Simulation summary

At the transition-state theory on r²SCAN+rVV10 level, the reaction Si-N + HCl → Si-Cl + H-N of one molecule with one Si-N bond in silicon-rich hydrogenated amorphous silicon nitride (SiN:H) with 13% H (modelled as Si52N56H16) (at one 1.75 Å bond picked as typical, with the attacked Si bonded to 1 H and 3 N, and the leaving N to 3 Si at angles of 108° and 133° to the bond) (remark: not checked against measurements; the glass is a bond-switching model; the highest of 2 saddles; no tunnelling or back reaction) shows a log10 of the pre-exponential factor in s⁻¹ at 25 °C, including the zero-point contribution of 14.0, an intrinsic rate constant at 400 °C with the molecule in place at the bond (log10 of the value in s⁻¹) of 8.3, a common logarithm of the rate per bond in s⁻¹ at sorption equilibrium with 1 bar of gas at 400 °C of -8.6, a log10 of the pre-exponential factor in s⁻¹ at 400 °C, including the zero-point contribution of 13.3, an intrinsic rate constant at 900 °C with the molecule in place at the bond (log10 of the value in s⁻¹) of 10.2 and a common logarithm of the rate per bond in s⁻¹ at sorption equilibrium with 1 bar of gas at 900 °C of -2.6.
At the r²SCAN ΔSCF on HSE06 geometries level, a Si atom (bonded to 3 O at 1.62 to 1.64 Å and 1 Si at 2.32 Å; 1.4 Å from the defect's centre; 6.7 Å into the amorphous SiO2 from the other interface) at an O vacancy (charge 0; 6.2 Å into the amorphous SiO2 from the interface) in a stack of monoclinic HfO2(001) on amorphous SiO2 (remark: atoms' shifts narrowly missed their lab check; one small model of the interface; the frozen core made Si's shifts 12% too large in test molecules) shows an E$_B$ − ⟨E$_B$⟩ for Si 2p (average taken inside the amorphous SiO$_2$ without the defect) of -1.12 eV.
At the r²SCAN on r²SCAN+rVV10 geometries level, an unsupported (100) nanosheet comprising 8 cationic layers of t-Hf$_{0.5}$Zr$_{0.5}$O$_2$ (P42/nmc) (indexed on a 3.6 × 3.6 × 5.2 Å cell, Hf and Zr in alternate planes, with 5 H2O taken up on each face per 37 Å² cell) (remark: not checked against measurements; it may have no barrier to the lower form; only metastable) shows a total energy referenced to the bulk monoclinic (P21/c) crystal and isolated H$_2$O molecules at T = 0 K of -112.6 meV per cation.
According to optB88-vdW on rev-vdW-DF2 geometries, an ordered monolayer of the carboxylic acid C3H6O2 (R-COOH → RCOO* + ½ H2, R = ethyl) on bare Al(111) (3.63 molecules per nm², 1 per cell) (remark: not checked against measurements; noisy by about 0.05 eV) has a substrate workfunction (WF) before SAM deposition of 4.23 eV.
At the r²SCAN+rVV10//rev-vdW-DF2 level, cyclo[CH$_2$CH$_2$CH$_2$CHCH] adsorbate on the Al-terminated (10$\bar{1}$1) surface of Ni$_2$Al$_3$ (remark: the same calculation in rev-vdW-DF2 missed its lab check) shows an adsorption energy E$_{ads}$ (negative = bound) of -1.71 eV and a ΔE$_{form}$ (ref. CH$_4$(g) and H$_2$(g)) of 3.72 eV.
According to DD-r²SCAN, the ($\mathrm{Mg_{Hf}}$–$\mathrm{V_{O}}$) defect complex in monoclinic HfO$_2$ (on the O site with 4 Hf neighbours at a mean 2.20 Å, net spin 1 μB at charge -1 and 0 μB at charge -2, in a metastable form at charge -1) (remark: the host also self-traps holes; such values missed their lab check) has a vertical luminescence energy for valence-band hole capture, initial defect charge -2 of 3.80 eV and a vertical hole photoionization energy of the defect in charge state -1 of 5.85 eV.
At the r2SCAN level, an ordered alloy with Zr on 1 of 16 Cu sites in Cu in Fm-3m (neutral Cu15Zr cell of symmetry Fmmm, in tension along [110], other stresses relaxed) shows a stored elastic energy at 7.5% elongation of 13.9 meV per atom and a stored elastic energy at 10% elongation of 18.7 meV per atom.
At the harmonic transition-state theory on rev-vdW-DF2 level, breakdown of RhCl(PF3)2* into RhCl(PF3)* and PF3* on an Rh(211) surface carrying a preadsorbed Si layer of 4.5 atoms per nm² (surface cell area 1.78 nm²) (remark: this method missed its lab check on clean surfaces' barriers; a bond is so stretched that an adsorbate may be little more than its pieces; it may split as it lands; no saddle, as the path falls straight to the products; may be too fast, as any rise to the separated fragments isn't counted; further bonds break past the saddle) shows a log10(k$_f$/s⁻¹) at 200 °C of 12.5, a log10(k$_f$/s⁻¹) at 300 °C of 12.5 and a log10(k$_f$/s⁻¹) at 400 °C of 12.5.
At the r2SCAN level, an O atom (bonded to 3 In and 1 Ga; to 2 In and 1 Ga without the defect; 2.82 Å from the defect) at interstitial H (charge -1; as a hydroxyl; nearest metals Ga at 2.2 Å, In at 2.6 Å, Ga at 2.8 Å, Ga at 2.8 Å and Ga at 3.1 Å) in amorphous In-Ga oxide (In:Ga = 1:5) (remark: not checked against measurements; a learned potential made the glass; metals trap two of the electrons, and in HSE06 such forms are almost never as stable as charge +1; includes a lasting rearrangement of the glass; without the cell's charged background, about 0.2 eV higher per unit of positive charge; with the core hole its sign may differ) shows an initial-state O 1s core-level binding energy shift relative to the O average in the defect-free film of -0.02 eV and an initial-state contribution to the O 1s binding energy shift, referenced to the same atom with no defect present of 0.42 eV.
At the HSE06 level, the ($\mathrm{Hf_{Al}}$–$\mathrm{Si_{Al}}$) defect complex in theta-Al$_2$O$_3$ (in its lowest form at each charge) (remark: the supercell may bias an open shell's anisotropy; not checked against measurements) shows an ε(0/-1) − E$_{VBM}$ at ΔV/V = -1.5% (hydrostatic) of 6.085 eV, an ε(0/-1) − E$_{VBM}$ at ΔV/V = +1.5% (hydrostatic) of 6.059 eV, a thermodynamic transition level ε(0/-1) relative to the valence band maximum under -2% biaxial strain in the (001) plane of 6.120 eV, a thermodynamic transition level ε(0/-1) relative to the valence band maximum under +2% biaxial strain in the (001) plane of 6.013 eV, a CTL (0/-1) referenced to the valence band edge at -1% strain, uniaxial loading along [100] of 6.096 eV and a CTL (0/-1) referenced to the valence band edge at +1% strain, uniaxial loading along [100] of 6.051 eV.
According to r²SCAN+rVV10, Pca2₁ Hf$_{0.5}$Zr$_{0.5}$O$_2$ with Zn on 3.12% and W on 3.12% of the cation sites (stress-free, one quasi-random Hf15Zr15ZnWO64 cell, uniform polarization reversal with oxygen crossing the cation planes, through Pbcm) has an average anion displacement relative to the cations of 0.704 Å and an average effective charge carried by an anion during switching of -2.03 e.
According to DD-PBE0 + transition-state theory with r²SCAN prefactors, interstitial H in a non-crystalline In-Ga-Zn mixed oxide (In:Ga:Zn = 3:1:1 by moles of metal) (168-atom sample no. 7) (remark: a learned potential made the glass; the activation energy is too high, to judge by measurements) has a log10 of the defect diffusion coefficient in cm²/s for charge state +1 at 100 °C of -17.4, a log10 of the defect diffusion coefficient in cm²/s for charge state +1 at 200 °C of -14.0, a log10 of the defect diffusion coefficient in cm²/s for charge state +1 at 300 °C of -11.7 and a log10 of the defect diffusion coefficient in cm²/s for charge state +1 at 400 °C of -10.1.
At the r²SCAN+rVV10 on rev-vdW-DF2 geometries level, an ordered monolayer of the carboxylic acid C19H38O2 (R-COOH → RCOO* + H*, R = octadecyl, H* on a surface anion) on bare La$_2$O$_3$(0001) in its hexagonal polymorph (2.99 molecules per nm², 2 per cell) (remark: not checked against measurements; includes a rearrangement of the surface) shows a SAM formation energy per molecule vs the unfunctionalized surface and gas-phase precursor (negative if exothermic) of -3.52 eV.
At the LC-ωPBE-D3(BJ)/SMD//B3LYP-D4 level, the aqueous oxidation of the Si-Si bond of SiF3-SiH2SiH3 (a cluster model of silicon) by HO2⁻ (3 further explicit waters, etchant at 1 mol/L, multistep oxidation) (remark: this method missed its lab check; another path, with a much lower barrier, may be taken instead) shows an activation free energy at 25 °C (largest rise from the reactants or any earlier minimum) of 70.8 kJ/mol and a log10 of the per-bond transition state theory rate in s⁻¹ at 25 °C in 1 M etchant of 0.4.
At the r2SCAN level, InGaZnO4 (R3m) with P on 11.1% of the In sites (1.4×10²¹ cm⁻³) (crystal with Ga and Zn in separate layers, periodic array of neutral dopants, at the undoped r2SCAN lattice, site symmetry m, no spin-orbit coupling) (remark: not checked against measurements; another form is close in energy, and other methods may prefer it) shows a host-core-aligned shift of the valence band maximum (VBM) with doping of 0.043 eV, a Bloch character retained by the valence band edge of 77 % and a percentage contribution of phosphorus to the valence band maximum (VBM) of 0.2 %.
At the DD-PBE0 on HSE06 geometries level, the point defect $\mathrm{Cr_{Mg}}$ in periclase (MgO) (charge 0, spin 2, about D4h symmetry, nucleus: Cr with 6 O at 2.07 to 2.20 Å, part of the defect and with the most spin) (remark: not checked against measurements) shows a ⁵³Cr quadrupole coupling constant of -35.4 MHz.
At the LAK with a full core hole on r²SCAN geometries level, an O atom (neighbours Ga at 1.83 Å (which has 4 O), Zn at 1.90 Å (4 O), In at 2.11 Å (6 O)) in amorphous oxide with a metal composition of In:Ga:Zn = 2:1:1 (defect-free, quenched sample 7, 1 eV broadening, energy scale calibrated to ZnO's measured peak) (remark: not checked against measurements; a learned potential made the glass) shows a σ$_{peak}$ (O K-edge absorption, 1st of 3 peaks) of 0.78 Mb, a cross section at the 2nd of 3 maxima in the O K-edge NEXAFS of 0.86 Mb and a σ$_{peak}$ (O K-edge XAS, peak 3 of 3) of 0.91 Mb.
At the RPBE//rev-vdW-DF2 level, the reaction HCOOH* → HCO* + OH* on Mo(321) precovered with 1.2 C6H6 per nm² (1.67 nm² cell) shows an activation barrier relative to the adsorbed reactant of 0.49 eV and a reverse activation barrier from the separately adsorbed products of 1.96 eV.
According to transition-state theory on r²SCAN+rVV10, a F monomer on W(100) (remark: this method missed its lab check on barriers; the slab's magnetism may be an artefact; the prefactor is assumed, and may be tenfold off; only a scale, as the barrier is under 3 kT) has a single-path hopping rate in the most favorable direction at 250 °C of 9.1e+11 s⁻¹ and a single-path hopping rate in the most favorable direction at 400 °C of 2e+12 s⁻¹.
According to PBEsol on r²SCAN geometries, vacancy-assisted cobalt migration in Ag in Fm$\bar{3}$m, cubic (on Ag's site, paired with a vacancy of Ag) (remark: not checked against measurements) has a migration barrier in all three dimensions of 0.87 eV, a highest transition-state energy among the impurity hops, referenced to the ground-state impurity–vacancy complex of 0.87 eV and a vacancy–solute binding energy, positive for attraction of 0.02 eV.
At the r2SCAN level, cubic In$_2$O$_3$ (space group Ia-3) in which Ge replaces 1.56% of the In atoms (4.8×10²⁰ cm⁻³) (periodic array of neutral dopants, site beside 6 O, at the undoped r2SCAN lattice, site symmetry -3, no spin-orbit coupling) (remark: the same calculation in HSE06 missed its lab check; another form is close in energy, and other methods may prefer it) shows a calculated energy gap change due to doping, between the band edges of host character of -0.053 eV.
At the DD-PBE0 on HSE06 geometries level, Cl on O's site next to Ga on Zr's site in monoclinic ZrO2 in P21/c (charge -1, spin 1/2, on the O site with 3 Zr at a mean 2.09 Å, about C1 symmetry, nucleus: Zr with 7 O at 2.07 to 2.27 Å, 3.18 Å from the atom with the most spin) (remark: this charge is never the stable one) shows a Voronoi spin population of the atom of 0.173 electrons.
According to PBEsol on r²SCAN geometries, vacancy-assisted cobalt migration in TiSi in Pnma, orthorhombic (on Ti's site, paired with a vacancy of Ti, axes b < c < a) (remark: not checked against measurements) has a vacancy–solute binding energy, positive for attraction of 0.41 eV.
According to optB88-vdW//rev-vdW-DF2, the Si$_2$H$_6$* + Cl* → SiH$_3$SiH$_2$* + HCl* reaction on Co/Si-terminated CoSi(100) predosed to 8.5 Cl per nm² (1.17 nm² cell) (remark: the same calculation in rev-vdW-DF2 missed its lab check on clean surfaces' barriers; the surface itself rearranges; the layer rearranges into a higher form than its reference, and a lower one may exist) has a reverse activation barrier from the separately adsorbed products of 1.19 eV.
According to r²SCAN on r²SCAN+rVV10 geometries, a C atom (bonded to 2 C and N) of intact adsorbed aniline on bare Si$_{0.5}$Ge$_{0.5}$(100) in the p(2×2) buckled-dimer reconstruction (coverage 0.82 per nm²) (remark: one random arrangement of the alloy) has a ground-state QTAIM charge of C of 0.10 e.
According to PBEsol on r²SCAN+rVV10 geometries, a Wulff-shaped particle of α-PbO2-type (Pbcn) TiO2 (with water at a chemical potential of -1.5 eV from a free molecule's energy at 0 K, from bulk and surface energies alone) (remark: the same calculation in r2SCAN+rVV10 missed its lab check; probably wrong, as the bulk phases come out in the wrong order) has an equivalent sphere diameter above which it is more stable than the rutile (P42/mnm) phase (at that phase's density) of 24 nm.
At the r²SCAN ΔSCF on r²SCAN+rVV10 geometries level, a B atom (bonded to 3 H, and to O of the surface) of intact adsorbed BH3 on α-cristobalite SiO2(101) with 2.4 OSiMe3 and 2.4 OH per nm² (coverage 0.61 per nm²) (remark: its lab check passed, but had no case like this; one of several forms of this termination; at best metastable, as a reacted form is lower) shows an E$_B$(B 1s) (adsorbate-free surface E$_{vac}$ = 0, calibrated to one experimental line) of 194.01 eV.
At the transition-state theory with Eckart tunneling on r²SCAN-D4//ωB97X-D3(BJ) level, the protolytic elimination of HCl from HfCl$_2$I$_2$ + HI to form HfClI$_3$ in the gas phase (remark: the same calculation in ωB97M-V missed its lab check on rates) shows a log10 rate constant (cm3 molecule-1 s-1, 100 °C, high-P limit) of -17.5, a log10 rate constant (cm3 molecule-1 s-1, 200 °C, high-P limit) of -16.6, a log10 rate constant (cm3 molecule-1 s-1, 300 °C, high-P limit) of -16.0 and a log10 rate constant (cm3 molecule-1 s-1, 400 °C, high-P limit) of -15.5.
According to LDA on r²SCAN+rVV10 geometries, an orthorhombic (Pca2_1) ZrO$_2$(001) ferroelectric capacitor with Mo(110) electrodes at zero bias (8 cation planes thick, bcc Mo strained to fit the film, abrupt single-domain model, polarization counted from cubic fluorite, with 1 O removed for each outermost cation at its top interface, polarized away from the top interface) (remark: not checked against measurements) has an n-type Schottky barrier shift at the top interface with respect to the stoichiometric case of -0.19 eV.
According to optB88-vdW//rev-vdW-DF2, CC(O)CHC(CF$_2$)O adsorbed on the Al/Cu-terminated (101) surface of θ-CuAl$_2$ (remark: the same calculation in rev-vdW-DF2 missed its lab check) has an E$_{form}$ using CH$_4$, H$_2$O, HF and H$_2$ gases as references of 7.04 eV.
At the r²SCAN+rVV10//rev-vdW-DF2 level, ring opening of adsorbed cyclo[CCCHCHCH] to adsorbed CHCHCCCH on the mixed Co/Si-terminated CoSi$_2$(110) surface (remark: the same calculation in rev-vdW-DF2 missed its lab check; the surface itself rearranges; the barrier may be far too high, as the path may not begin at the reactant's lowest pose) shows an activation barrier relative to the adsorbed reactant of 1.84 eV.
At the RPBE//r²SCAN+rVV10 level, the reaction O(surface) + H2S(g) → S(surface) + H2O(g) on initially bare α-MoO3(010), after replacing 7.0 O per nm² by S (1.29 nm² cell) (remark: not checked against measurements; the slab may be too thin) shows a ΔE$_r$ averaged over coverage from 0 to this value of 0.09 eV and a mean energy of reaction for raising the coverage from 5.4 per nm² to this value of 0.12 eV.